Computed values

| crystal | system | theory | remark | segregation energy from a substitutional site in bulk NiAl (negative if bound) [eV] |
|---|---|---|---|---|
| Σ3 (112)[1-10] symmetric tilt CSL boundary in CsCl-type NiAl with Al substituted by Ag | substitutional at the most open Al site, one solute per 0.80 nm² | DFT (r2SCAN) | not checked against measurements | -0.14 |